First-principles data

## baddeleyite-type HfO$_{2}$, Ca atom occupying a Hf lattice site paired with a Ta atom occupying a Hf lattice site, charge 0, spin 1/2, about C1 symmetry, nucleus: O with 1 O at 2.12 Å and 4 Hf at 2.21 to 2.36 Å, 2.12 Å from the atom with the most spin
PBEsol on HSE06 geometries results
remark: this charge is never the stable one
isotropic part of the ¹⁷O hyperfine tensor: -50.4 MHz
uniaxial hyperfine constant b of the oxygen-17 nucleus (A∥ = a + 2b): -55.9 MHz
¹⁷O quadrupolar coupling constant C$_{Q}$: -5.30 MHz
net unpaired spin inside the atomic Voronoi polyhedron: 0.355 electrons